formula & case & method & remark & result \\
\hline
amorphous In-Ga-Zn oxide (In:Ga:Zn = 4:2:3) & In atom (neighbours O at 2.05, 2.07, 2.13 and 2.14 Å; H at 2.00 Å; nearest metal In at 3.30 Å; 2.0 Å from the defect) at interstitial H (charge -1; as H on metal; nearest metals In at 2.0 Å, In at 2.0 Å, In at 2.3 Å, Zn at 3.0 Å and Zn at 3.0 Å) & r²SCAN & not checked against measurements; a learned potential made the glass; usually not the lowest form at this charge; includes a lasting rearrangement of the glass; without the cell's charged background, about 0.2 eV higher per unit of positive charge; with the core hole its sign may differ & initial-state indium 1s core-electron binding energy minus its mean value in the film without defects 0.01 eV; initial-state indium 1s core-electron binding energy minus that of the same atom without the defect -0.31 eV \\
a-In$_{2}$O$_{3}$ & In atom (bonded to 6 O; 2.86 Å from the defect) at interstitial H (charge -1; as a hydroxyl; nearest metals In at 2.6 Å, In at 2.7 Å, In at 2.7 Å, In at 2.8 Å and In at 2.9 Å) & r²SCAN & not checked against measurements; a learned potential made the glass; it may ionize in a larger cell; metals trap two of the electrons, and in HSE06 such forms are almost never as stable as charge +1; without the cell's charged background, about 0.2 eV higher per unit of positive charge; with the core hole its sign may differ & initial-state indium 1s core-electron binding energy minus its mean value in the film without defects 0.38 eV; initial-state indium 1s core-electron binding energy minus that of the same atom without the defect 0.17 eV \\
amorphous InGaZnO4 of low density (4.75 g/cm³) & In atom (neighbours O at 2.09, 2.11, 2.12, 2.12 and 2.24 Å; nearest metal Zn at 2.98 Å), defect-free, quenched sample 2 & r²SCAN & not checked against measurements; a learned potential made the glass & initial-state indium 1s core-electron binding energy minus its mean value in the film without defects 0.05 eV \\
non-crystalline In–Ga–Zn oxide with [In]:[Ga]:[Zn] = 10:1:1 & In atom (bonded to 5 O; 3.31 Å from the defect) at interstitial H (charge -1; as H on metal; nearest metals In at 1.9 Å, In at 2.2 Å, In at 2.6 Å, In at 3.2 Å and In at 3.3 Å) & r²SCAN & not checked against measurements; a learned potential made the glass; usually not the lowest form at this charge; without the cell's charged background, about 0.2 eV higher per unit of positive charge; with the core hole its sign may differ & initial-state indium 1s core-electron binding energy minus its mean value in the film without defects 0.15 eV; initial-state indium 1s core-electron binding energy minus that of the same atom without the defect 0.03 eV \\